First-principles data

With HSE06, we obtain for YScInN3 (space group Pmmm) (remark: doubtful: it includes the strain energy of another functional's geometry) an E_mix (ref. Sc2InN3 and Y2InN3, both Pmmm) of 20.51 meV/atom.